Computed values

When a surface Ge atom (bonded to 3 Ge, and to Hf of the adsorbate; 0.3 Å below the adsorbate-free surface's top heavy atom) beside intact adsorbed HfCl4 on unpassivated germanium (100) in the p(2×2) tilted-dimer structure (coverage 0.78 per nm²) is calculated with r2SCAN on r2SCAN+rVV10 geometries, the Bader charge of Ge (ground state) is -0.18 e and the Bader charge of Ge (with the core hole, counting its charge) is -0.47 e.
When a surface Ge atom (bonded to Si and 3 Ge; 1.2 Å below the surface's top heavy atom; one of 3 alike) of H/Si0.5Ge0.5(100)-(2×1) with two H per dimer, one on each atom is calculated with r2SCAN on r2SCAN+rVV10 geometries (remark: one random arrangement of the alloy), the Bader charge of Ge (ground state) is -0.13 e and the Bader charge of Ge (with the core hole, counting its charge) is -0.58 e.
We ran r2SCAN (VASP) on Ge_C at the (4,4) quadruple Shockley stacking fault (4SSF) on (0001) in carborundum in P63mc (4H polytype, Zhdanov numbers counted towards the Si face, charge 0) and found that its Bader charge of Ge (on the site nearest the fault plane) is -1.9 e, its shortest Ge-Si distance (on the site nearest the fault plane) is 2.159 Å, its displacement of Ge off its site (on the site nearest the fault plane) is 0.00 Å, its Bader charge of Ge (far from the fault) is -1.9 e, its shortest Ge-Si distance (far from the fault) is 2.163 Å and its displacement of Ge off its site (far from the fault) is 0.02 Å.
We ran r2SCAN on H at an interstitial site adjacent to Ge replacing Si in β-trisilicon tetranitride (charge +1, atom: Ge with 4 N at 1.79 to 1.92 Å, part of the defect) and found that its Bader charge of Ge (ground state) is 2.17 e.
When an O vacancy defect adjacent to Al replacing Ge in rutile germanium(IV) oxide (charge -1, atom: Ge with 5 O at 1.91 to 1.95 Å, 1.7 Å from the defect) is calculated with r2SCAN (remark: the vacancy's electrons may be shared out unevenly), the Bader charge of Ge (ground state) is 1.96 e and the change in the Bader charge of Ge (from the perfect crystal) is -0.62 e.
When cleavage fracture on a (110) plane decorated with Ge_Si substitutional defects in elemental silicon in Fd-3m (1.19 Ge per nm² or 1 per 4 primitive cells of the plane, neutral cell, cut between atomic planes 1.92 Å apart, with Ge on the relaxed surface after cleaving) is calculated with r2SCAN, the Bader charge of Ge is -0.09 e, the shortest Ge-Si distance is 2.405 Å and the height of Ge above the outermost host atom is 0.17 Å.
When H at an interstitial site adjacent to Ge replacing Ga in hexagonal gallium mononitride (charge 0, atom: Ge with 1 H at 1.66 Å and 4 N at 1.92 to 2.02 Å, part of the defect) is calculated with r2SCAN, the Bader charge of Ge (ground state) is 1.99 e.
We ran r2SCAN on Ge on Al's site next to O on N's site in wurtzite AlN in P63mc (charge 0, atom: Ge with 3 N at 1.99 Å, part of the defect) and found that its Bader charge of Ge (ground state) is 1.01 e.
We ran r2SCAN on r2SCAN+rVV10 geometries on a Ge atom (bonded to 3 Cu of the surface) of reacted GeH2 (split into Ge (on Cu) and 2 × H (on Cu)) on bare (111)-oriented copper surface (coverage 1.14 per nm²) (remark: other products may be lower) and found that its Bader charge of Ge (ground state) is 0.17 e, its Bader charge of Ge (with the core hole, counting its charge) is -0.15 e and its adsorbate's gain of Bader electrons with the core hole (which overstates the charge transfer) is 1.32.
When N replacing O adjacent to Ge replacing Ga in monoclinic gallium sesquioxide (charge 0, on the Ga site with 4 O at 1.84 to 1.87 Å and the O site with 4 Ga at 1.87 to 2.07 Å, atom: Ge with 1 N at 1.79 Å and 3 O at 1.79 to 1.80 Å, part of the defect) is calculated with r2SCAN, the Bader charge of Ge (ground state) is 2.32 e.